DFT results

Calculations on Cs2AlGaS4 (C2) (-2.4% (001) biaxial strain) with MS2 yield a mean electron mass of 0.45 electron masses. Calculations on CaAl2SnO6 (R32) with r²SCAN yield a mean electron mass of 0.35 electron masses. With LDA, we obtain for GeSi4C5 (R3m) a mean electron mass of 0.30 electron masses. Calculations on AlNbO4 (P-4m2) with WC (remark: doubtful) yield a mean electron mass of 0.68 electron masses. With PBE, we obtain for HfSnO4 (P-4m2) a mean electron mass of 0.28 electron masses. Calculations on La2ScNbO7 (Ama2) with PBE (remark: doubtful) yield a mean electron mass of 1.59 electron masses. With PBE+D3(BJ), we obtain for ordered GaTe0.5Se0.5 (P-6m2) (-2.4% [11-20] uniaxial strain) a mean electron mass of 0.08 electron masses. With PBE, we obtain for K3Cl2Br (P-3m1) (+2% (0001) biaxial strain) a mean electron mass of 0.38 electron masses. Calculations on β-Si3N4 (shear strain of +0.75% between the [11-20] and [1-100] directions) with PBE yield a mean electron mass of 0.50 electron masses. As measured, Si3N4 (amorphous) has an electron mass of 0.5 m_e (film, approximate value). With PBE, we obtain for Zn3GaAlO6 (R3m) (-1.5% [0001] uniaxial strain) a mean electron mass of 0.24 electron masses. Calculations on LiSbOTe (R3m) with r²SCAN yield a mean electron mass of 0.30 electron masses. With r2SCAN+rVV10, we obtain for Sr2HfGeO6 (Fm-3m) (fixed Sr2HfSnO6 cell) a mean electron mass of 0.36 electron masses. With PBE, we obtain for HfZr3O8 (I-42m) a mean electron mass of 0.84 electron masses. Calculations on Hf3ZrO8 (P1) (-0.75% biaxial strain in the (001) plane) with r²SCAN yield a mean electron mass of 1.77 electron masses. With PBE, we obtain for Bi3AlO6 (Imm2) a mean electron mass of 0.72 electron masses. With LDA, we obtain for ordered Ge0.25Si0.75 (Pmm2) (P = 1 GPa) (remark: doubtful) a mean electron mass of 0.33 electron masses. Calculations on YSc2Al2N5 (R-3m) with PBEsol yield a mean electron mass of 0.30 electron masses. With PBEsol, we obtain for A-type La2O3 (remark: doubtful) a mean electron mass of 1.35 electron masses. With r²SCAN, we obtain for ordered Hf0.5Ti0.5Se2 (P21/m) a mean electron mass of 0.44 electron masses. Calculations on CdInGaTe4 (P222) with r²SCAN yield a mean electron mass of 0.14 electron masses. Calculations on a nanosheet of GeSb2Se2Te2 (+1.5% equibiaxial in-plane strain) with PBEsol yield a mean electron mass of 0.11 electron masses. Calculations on Mg4Zn3O7 (Cm) with PBEsol yield a mean electron mass of 0.28 electron masses. With PBE, we obtain for Ta3VO10 (Amm2) (fixed Ta3NbO10 cell) (remark: doubtful) a mean electron mass of 2.10 electron masses. Calculations on InGa5N6 (Cm) (+1% biaxial (001) strain at constant perpendicular cell length) with PBEsol yield a mean electron mass of 0.13 electron masses. Calculations on BiS2 (C2/m) (+1.6% uniaxial strain along [100], other dimensions held) with PBEsol yield a mean electron mass of 0.36 electron masses. Calculations on Sc5InAlN7 (Cm) (-2.4% (001) biaxial strain) with PBEsol yield a mean electron mass of 0.42 electron masses. With PBE, we obtain for HfZr2TiO8 (Pm) (-3% (001) biaxial strain) a mean electron mass of 2.22 electron masses. Calculations on ZrS2 (Pca21) (+0.75% [100] uniaxial strain) with rev-vdW-DF2 yield a mean electron mass of 0.78 electron masses. Calculations on Sr4ZrTi3O12 (Pmmm) (P = 2 GPa) with r²SCAN yield a mean electron mass of 0.67 electron masses. With SCAN, we obtain for Ga2Al2P3As (Amm2) (+3.6% shear strain between [001] and [010]) (remark: doubtful: the result may have an error that comes from the set-up or the analysis) a mean electron mass of 0.31 electron masses. Calculations on ordered AlP0.2As0.8 (Cm) (fixed Ga5PAs4 cell) with PBEsol (remark: doubtful) yield a mean electron mass of 0.31 electron masses. With PBEsol, we obtain for FePdAs2Se2 (P21) (remark: doubtful: the gap is so narrow that the bands may be inverted) a mean electron mass of 0.30 electron masses.